CuBe₇Al in I4₁md, No. 109 (spin-orbit: if heavy) was studied in r2SCAN, where its line resistivity at 8 nm linewidth and 300 K (square cross-section, r2SCAN with any spin-orbit coupling correction) equals 29.9 μΩ-cm.

AlSi₂P in R3m, No. 160 was studied in HSE06 with spin-orbit coupling where it matters, at 300 K, where its hole density-of-states effective mass (HSE06) equals 1.04 m_e.

Within r2SCAN+rVV10, CdGaAsS in R3m is found to have a magnetic moment of 0.00 Bohr magnetons per atom.

Within r2SCAN+U, LiMnF₃ in Pnma, No. 62 is found to have a heat of formation of -3.03 eV atom⁻¹.

Within Boltzmann equation in r2SCAN, Ge7Se in P2/m (temperature: 300) (remark: without scattering by electrons) is found to have an average κ_L at 300 K (BTE, r2SCAN) of 10.98 W m⁻¹ K⁻¹, a lowest directional κ_L at 300 K (r2SCAN) of 4.69 W m⁻¹ K⁻¹ and a lattice thermal conductivity anisotropy κ_max/κ_min at 300 K (r2SCAN) of 3.9.

LiCa2NiN2 in Pmmm (double counting: following, bands: r2scan, kelvin: 600, wavelength: 5000) was studied in r2SCAN+DMFT at 600 K with no U on the anions, where its energy gap of the paramagnetic phase in the DMFT optical-response calculation equals 0.0 eV, its DMFT reflectance at 5000 nm equals 71 %, its absorption coefficient at a wavelength of 5000 nm from dynamical mean-field theory equals 23.6 per μm, its ratio of DMFT to DFT optical spectral weight up to 0.5 eV equals 78 %, its solar-weighted absorptance of a smooth, flat surface from dynamical mean-field theory equals 73 % and its visible light transmittance of a 10 nm metal film (DMFT) equals 73 %.

Ta₉Ir₈AuGa₂Si₇(109) surface in I-4m2, No. 119 was studied in r2SCAN (remark: may be polar), where its surface energy equals 2.28 J/m2.

Within r2SCAN, NaLiBeF₄ in I-4, No. 82 is found to have a heat of formation of -3.26 eV atom⁻¹.

Within r2SCAN+rVV10, Cd2GaAsS2 in Cmc21 is found to have a heat of formation of -0.66 eV atom⁻¹.

TaV₃O₁₀ in Pc, No. 7 was studied in Meep, on r2SCAN+U with the gap of HSE06, where its WGP extinction ratio at 248 nm equals 47.0 dB and its wire-grid transmission for the passed polarisation at 248 nm equals 42 %.

Ti₃NbN₄ in Pm-3m, No. 221 was studied in isotropic Eliashberg theory in r2SCAN, where its superconducting critical temperature T_c (isotropic Migdal–Eliashberg, r2SCAN, with any spin–orbit coupling correction) equals 22.8 K.

Within HSE06, GeSi2H4 in P21/c is found to have a computed smallest direct gap of 2.65 eV.

ScFePt₂(111) surface in P4/mmm, No. 123 was studied in r2SCAN, where its electron work function equals 4.18 eV.

Within r2SCAN, Ni₂Cu₅Be in P4/mmm, No. 123 (spin-orbit: if heavy) is found to have a phonon-limited resistivity at 300 K along the most conductive direction (r2SCAN, with any spin-orbit correction) of 3.09 μΩ-cm, a r2SCAN electrical resistivity anisotropy ratio (max/min, including any SOC correction) of 1.18, a r2SCAN Ziman electron-phonon resistivity at 77 K, SOC-corrected where applicable of 0.40 μΩ-cm, a temperature coefficient of the phonon-limited resistivity at 300 K (r2SCAN, with any spin-orbit correction) of 0.385 % per K, a τ_Drude (300 K, r2SCAN, SOC-corrected where applicable) of 30.4 fs and a plasma frequency (r2SCAN, with any SOC correction) of 7.03 eV.

Within Meep, on r2SCAN, Ta5GaSn2 in I4/mcm is found to have an image contrast of the mask's dense lines of 98.0 % and a mask's best-focus shift between two pitches of 5.6 nm.

Within Boltzmann equation in PET-MAD, on a structure that the potential relaxed and DFT didn't, HfNb₃O₆ in R-3, No. 148 (temperature: 300) is found to have an off-diagonal fraction κ_OD/κ_L at 300 K (phonon Boltzmann transport, MLFF) of 2.55 %, a 4-phonon scattering normalised by total scattering for heat-transporting modes at 300 K (phonon Boltzmann equation, MLFF) of 4.6 %, a Λ at κ_cum/κ_L = 0.5 (MLP-based phonon BTE, 300 K) of 100.0 nm, a lattice contribution to the a-axis thermal conductivity at 300 K (MLFF + BTE) of 7.94 W m⁻¹ K⁻¹, a MLIP-BTE κ_l ∥ b at 300 K of 7.94 W m⁻¹ K⁻¹ and a c-axis lattice thermal conductivity at 300 K from the Boltzmann transport equation with a machine-learned potential of 10.17 W m⁻¹ K⁻¹.

Within AMSET without the carriers' screening of phonons (r2SCAN's bands fitted to HSE06's, with spin-orbit coupling), magnesium antimonide (Mg₃Sb₂) in I-42d, No. 122 (temperature: 300, bands: hse06, carriers: electrons, doping: 19) is found to have a thermoelectric power from AMSET for 10¹⁹ electrons/cm³ at 300 K of -221 μV K⁻¹, an AMSET power factor at 300 K and optimal electron doping of 10.0 μW/(cm K²), an AMSET power factor at 300 K and optimal electron doping along the most favourable axis of 10.8 μW/(cm K²), an n-type power factor anisotropy at 300 K (AMSET, best-axis peak over worst-axis value at the same doping) of 1.3 and a peak n-type ZT at 300 K with an assumed lattice thermal conductivity of 0.21.

Lu3Sc4MgIr8 in Pmmm was studied in phonons alone in r2SCAN, at 300 K, where its electron mean free path λ at 300 K (r2SCAN) equals 85.9 nm.

Within HSE06, Na₆CaPdSc₂O₈ in P-1, No. 2 is found to have a computed smallest direct gap of 3.60 eV and a computed band gap including spin-orbit coupling of 3.45 eV.

Within r2SCAN, Ta₄CN₃(10-10) surface in P-6m2, No. 187 is found to have a surface energy of 2.79 J/m2.

Within r2SCAN, NaLiC12 in Immm is found to have a crystal density of 2.19 g/cm^3, a formation energy ΔE_cp relative to the most competing phases of 20 meV/atom, a cohesion energy of 6.71 eV atom⁻¹ and a Fermi-level density of states of 0.18 per eV per atom.

Within r2SCAN, CuB₃S₄(001) surface in C2/m, No. 12 (remark: may be polar) is found to have a surface energy of 0.47 J/m2.

Lu2GeO5 in C2/c was studied in DD-r2SCANH with spin-orbit coupling, where its computed energy gap equals 6.89 eV.

ordered ScTe₀.₅S₀.₅ in P6₃/mmc, No. 194 was studied in r2SCAN, where its volume per atom equals 21.1 A^3/atom.